When gaseous ZrCl3(NEtMe)⁻ (doublet, anion of: trichloro(ethylmethylamido)zirconium) is calculated with ωB97X-D3(BJ), the maximum Cl–Zr–N valence angle is 126 °.